Calculated properties

* Mo$_5$Nb$_3$ (space group Im$\bar{3}$m, cubic), V$_{\mathrm{Nb}}^{×}$, in the niobium-rich limit, using a cell of 32 atoms: r²SCAN ΔE$_f$ 4.71 eV